Calculated properties

formula & system & theory & remark & net spin moment of the cell [μB] & largest spin moment on one atom [μB] \\
\hline
Bi1 Ge1 Sc1 Te4 & Br(Te) center (next to 3 Bi) in a sheet, 1-in-16 replacement & GGA-PBEsol & doubtful: the moment doesn't fit the electron count, so bands are partly filled on this k-mesh & 0.839 & 0.078 \\